Simulation summary

When gaseous SeCl(NEt2) (name: chloro(diethylamido)selenium) is calculated with ωB97X-D3(BJ), the Se-Cl internuclear distance is 2.209 angstrom, the Se-N internuclear distance is 1.780 angstrom and the angle between the Se–Cl and Se–N bonds is 102 °.